Simulation summary

Cs2I6LiSb (Fm-3m, no. 225), +1.5% biaxial (001) strain at constant perpendicular cell length
functional: PBEsol
energy relative to the unstrained cell: 2.048 meV/atom
mean in-plane stress, positive in tension: 0.505 GPa

Ba2TiSnO6 (P4/mmm), -1.5% biaxial strain in the (001) plane
functional: rigid-ion Morse (force field)
energy relative to the unstrained cell: 5.166 meV/atom
mean in-plane stress, positive in tension: -4.236 GPa

cubic Br3CsPb (Pm-3m, no. 221), under uniaxial strain of -0.8% in the [111] direction
functional: PBE+D3(BJ)
energy relative to the unstrained cell: 0.112 meV/atom
uniaxial stress, positive in tension: -0.106 GPa

MgO6Zn5 (P3m1, no. 156), under uniaxial strain of -1% in the [1-100] direction
functional: rigid-ion Morse (force field)
energy relative to the unstrained cell: 0.370 meV/atom
uniaxial stress, positive in tension: -1.000 GPa

tetragonal LaVO4 (I41/amd), +3% biaxial strain in the (100) plane, other dimensions held
functional: LDA
energy relative to the unstrained cell: 26.39 meV/atom
mean in-plane stress, positive in tension: 8.868 GPa

N2OTi2Zr (I4mm, no. 107), +1.5% (100) biaxial strain
functional: MACE-MPA-0 (machine-learned potential)
energy relative to the unstrained cell: 5.178 meV/atom
mean in-plane stress, positive in tension: 5.133 GPa

C5Hf4W (R-3m, no. 166), under uniaxial strain of +2.4% in the [0001] direction
functional: PET-MAD-S 1.6 (machine-learned potential)
energy relative to the unstrained cell: 7.608 meV/atom
uniaxial stress, positive in tension: 8.576 GPa

Li5TaO5 (C2/m), +1.6% uniaxial strain along [100]
functional: rSCAN
energy relative to the unstrained cell: 1.034 meV/atom
uniaxial stress, positive in tension: 2.435 GPa

Al2InP3 (Cmc21, no. 36), -1.5% (001) biaxial strain
functional: GFN1-xTB (tight binding)
energy relative to the unstrained cell: 4.766 meV/atom
mean in-plane stress, positive in tension: -2.281 GPa

CoNi3Si8 (Pmmm, no. 47), +1.5% (001) biaxial strain
functional: PET-OMat-S (machine-learned potential)
energy relative to the unstrained cell: 3.730 meV/atom
mean in-plane stress, positive in tension: 3.028 GPa

Cd5SSe2Te2 (R3m), -1% uniaxial strain along [0001]
functional: PBE
energy relative to the unstrained cell: 0.612 meV/atom
uniaxial stress, positive in tension: -0.530 GPa

GeMoSi3W (Pm, no. 6), -2% (001) biaxial strain
functional: PET-MAD-S 1.6 (machine-learned potential)
energy relative to the unstrained cell: 15.44 meV/atom
mean in-plane stress, positive in tension: -9.335 GPa